First-principles data

With rev-vdW-DF2, we obtain for AlMe2(OiPr) adsorbed on bare Cu(111) (intact molecule, surface coverage 0.67 nm^-2) a shortest bond from adsorbate O to surface Cu of 2.04 Å.
Calculations on one Ar atom in hydrogenated amorphous silicon carbonitride (SiCN:H) with 21% H (modelled as Si46N32C26H28) with transition-state theory on r2SCAN on r2SCAN+rVV10 geometries (remark: not checked against measurements; the glass is a bond-switching model; uncertain by an order of magnitude or more; a real film may be far more permeable) yield a log10 of the permeability in mol/(m s Pa) (dilute gas, 25 °C, median over 5 cells) of -63.8, a log10 of the permeability in mol/(m s Pa) (dilute gas, 200 °C, median over 5 cells) of -45.5 and a log10 of the permeability in mol/(m s Pa) (dilute gas, 400 °C, median over 5 cells) of -36.2.
With rev-vdW-DF2, we obtain for the reaction cyclo[CH(SiCl2)CHCHCHCH]* → (Cp)* + SiCl2* on Ru/Si-terminated CsCl-type RuSi(110) (remark: this method missed its lab check) an activation barrier from the adsorbed reactant of 0.98 eV.
With PBEsol at r2SCAN's lattice, we obtain for a carbon antisite on the silicon site paired with a sulfur-on-carbon substitution in 4H-silicon carbide (4H polytype, charge 0, Cs symmetry, atom: the defect's C, with 3 C as neighbours) a single-atom (Einstein) wavenumber (stiffest axis, with all other atoms held) of 777 cm-1.
Calculations on an O atom (in C4H11O3Si; bonded to H and Si; donating an H bond to O) of the adsorbed product of the step O-Si(OEt)3* + H2O → O-Si(OH)(OEt)2* + EtOH (earlier: Si(OEt)4 binds at O-H and loses OEt as EtOH) on a-SiO2 with OH coverage of 4.1 nm⁻² (areal coverage of 0.69 per square nanometer) with r2SCAN ΔSCF on r2SCAN+rVV10 geometries (remark: not checked against measurements; one small patch, and a learned potential made the glass; the surface is metastable, as it has a lower form; the product may have lower forms) yield a core-level O 1s binding-energy shift (relative to O bonded to 2 H in gaseous H2O) of -1.92 eV, an initial-state part of the O 1s shift (relative to O bonded to 2 H in gaseous H2O) of 0.17 eV and a final-state (screening) part of the O 1s shift (relative to O bonded to 2 H in gaseous H2O) of -2.09 eV.
With r2SCAN+rVV10, we obtain for the reaction Ge2H6(g) → Ge2H5* + H* (dissociative adsorption) at neighbouring atoms of two dimers in one row (bare Ge and bare Ge) on clean silicon (001) surface with a 2×1 reconstruction (slab model with a 2.36 nm² lateral cell) (remark: this method missed its lab check on barriers) an activation barrier (from the adsorbed state) of 0.30 eV, a transition-state energy (relative to the separated reactants) of -0.36 eV and a reverse barrier of 1.50 eV.
With transition-state theory on rev-vdW-DF2//r2SCAN+rVV10, we obtain for the reaction O-H* + CoCp2 → O-Co(C5H5)* + CpH (CoCp2 = bis(cyclopentadienyl)cobalt) on Cu2O(100) with 5.6×10¹⁴ cm⁻² bridging OH (copper native oxide model) (surface cell area 1.43 nm², p = 10 Pa) (remark: not checked against measurements; its electronic state is in doubt) a log10 of the rate constant of desorption of the gaseous product in s⁻¹ (250 °C) of 12.7.
With transition-state theory on rev-vdW-DF2//r2SCAN+rVV10, we obtain for trichloro(cyclopentadienyl)hafnium adsorbed on AlN(0001), with NH2 on three in four of the top Al atoms and NH3 on the rest (1.00 nm² cell, gas at 10 Pa) (remark: not checked against measurements; the polar slab has an unscreened field) a log10 of the equilibrium fractional coverage by the intact molecule, ignoring reactions (250 °C) of -9.1.
Calculations on nickel at an interstitial site in indium phosphide (charge state 0, 1×10²⁰ defects per cm³) with HSE06 (partly with r2SCAN force constants) + T-matrix and Boltzmann transport (remark: the same calculation in r2SCAN missed its lab check; rough, as an atom is too loosely held to be harmonic) yield a lattice thermal conductivity at 300 K (free paths limited by boundaries to 20 nm) of 3.56 W/(m K), a lattice thermal conductivity at 300 K (free paths limited by boundaries to 100 nm) of 7.01 W/(m K) and a lattice thermal conductivity at 300 K (free paths limited by boundaries to 1000 nm) of 12.2 W/(m K).
Calculations on gaseous AlCpH (name: (cyclopentadienyl)hydridoaluminium) with ωB97M-V//ωB97X-D3(BJ) yield a change in the cation's energy on relaxing from the neutral's geometry of -1.20 eV and a change in the anion's energy on relaxing from the neutral's geometry (the anion is rearranged) of -0.84 eV.
Calculations on substitutional Sn on the Al sublattice at an anti-phase boundary on (110) in aluminum arsenide (No. 216) (after shear displacement parallel to the boundary plane, starting from the ideal structure, defect charge q = +1) with r²SCAN yield a distance from Sn to its nearest atom (on the site nearest the fault plane) of 2.604 Å and a distance from Sn to its nearest atom (far from the fault) of 2.598 Å.
With LAK on r2SCAN geometries, we obtain for a Ga atom (bonded to 4 O; to 5 O without the defect; 2.44 Å from the defect) at an O vacancy (charge +2; the missing O was bonded to 1 In and 2 Ga; nearest metals Ga at 2.4 Å, Zn at 2.7 Å, Ga at 2.7 Å, In at 2.8 Å and Zn at 2.8 Å) in InGaZnO4 quenched into the amorphous state at 3 K ps⁻¹ (remark: such values missed their lab check; a learned potential made the glass; the sign means little, as η is near 1) a quadrupole coupling C_Q of ⁷¹Ga of -14.0 MHz.